Computed values

We ran DFT-PBE on Re3B [Cmcm] (at 3 GPa) and found that its d_max from Re to its first coordination shell is 2.242 Å and its relative volume change is -0.802 %.